At the r2SCAN+rVV10 level, a neutral vacancy on the tellurium sublattice in ZnGaSbTe (R3m, no. 160) shows a vacancy-induced Δμ_tot of 0.00 μB. At the DFT-r2SCAN level, a neutral vacancy on the oxygen sublattice in YVO4 (Cmcm, no. 63) shows a vacancy-induced Δμ_tot of 0.00 μB. At the DFT-r2SCAN level, a neutral vacancy on the selenium sublattice in TlBiSe2 (R-3m, no. 166) shows a vacancy-induced Δμ_tot of 0.00 μB. At the DFT-r2SCAN level, a neutral In vacancy in AgIn2AsSe2 (I-4m2) shows a vacancy-induced Δμ_tot of 0.00 μB. According to r2SCAN+rVV10, a neutral vacancy on the germanium sublattice in GeAsSe (Pnna, no. 52) has a vacancy-induced Δμ_tot of 0.00 μB. According to r2SCAN+U, a neutral vacancy on the nickel sublattice in Ni3O4 (Cmmm, no. 65) has a vacancy-induced Δμ_tot of 0.00 μB. At the DFT-r2SCAN level, a neutral vacancy on the copper sublattice in CuHg2GaS4 (Pmn21, no. 31) shows a vacancy-induced Δμ_tot of 0.00 μB. At the DFT-r2SCAN level, a neutral vacancy on the gallium sublattice in K3GaSe3 (P21/c, no. 14) shows a vacancy-induced Δμ_tot of 1 μB. At the DFT-r2SCAN level, a neutral vacancy on the oxygen sublattice in Ca2PtRhO6 (C2/m, no. 12) shows a vacancy-induced Δμ_tot of 0.00 μB. According to DFT-r2SCAN, a neutral vacancy on the nitrogen sublattice in AlZr6N4 (P63/mmc, no. 194) has a vacancy-induced Δμ_tot of 0.00 μB. At the r2SCAN+rVV10 level, a neutral Ge vacancy in GeSiTe3 (P-1) shows a vacancy-induced Δμ_tot of 0.00 μB. According to r2SCAN+rVV10, a neutral Se vacancy in RbHgSbSe3 (P21/c) has a vacancy-induced Δμ_tot of 0.00 μB. According to r2SCAN+U, a neutral vacancy on the silicon sublattice in LiVSiO4 (Pnma, no. 62) has a vacancy-induced Δμ_tot of -4 μB. According to DFT-HSE06, a neutral O vacancy in MgZn2O3 (Imm2) has a vacancy-induced Δμ_tot of 0.00 μB. At the DFT-r2SCAN level, a neutral Y vacancy in X2-Y2SiO5 (C2/c) shows a vacancy-induced Δμ_tot of 1 μB. At the DFT-r2SCAN level, a neutral S vacancy in Ho4CdS2 (Cmcm) (remark: 4f moments left out) shows a vacancy-induced Δμ_tot of 0.00 μB. At the DFT-r2SCAN level, a neutral vacancy on the platinum sublattice in Pr7Pt3 (P63mc, no. 186) (remark: 4f moments left out) shows a vacancy-induced Δμ_tot of 0.98 μB. According to DFT-r2SCAN, a neutral vacancy on the oxygen sublattice in α-Li2IrO3 (C2/m, no. 12) has a vacancy-induced Δμ_tot of 0.00 μB. At the DFT-r2SCAN level, a neutral vacancy on the sulfur sublattice in hawleyite (CdS) shows a vacancy-induced Δμ_tot of 0.00 μB. At the DFT-r2SCAN level, a neutral O vacancy in Sr2RuNbO6 (I4/m) shows a vacancy-induced Δμ_tot of 0.00 μB. At the DFT-r2SCAN level, a neutral vacancy on the aluminum sublattice in K2NaAlAs2 (Ibam, no. 72) shows a vacancy-induced Δμ_tot of 3 μB. According to DFT-r2SCAN, a neutral vacancy on the copper sublattice in CuAlSeS (Cc, no. 9) has a vacancy-induced Δμ_tot of 0.00 μB. According to r2SCAN+U, a neutral vacancy on the manganese sublattice in BiMnVO5 (P-1, no. 2) has a vacancy-induced Δμ_tot of 5 μB. At the DFT-r2SCAN level, a neutral vacancy on the nitrogen sublattice in HfTaN2 (Pbcm, no. 57) shows a vacancy-induced Δμ_tot of 0.00 μB.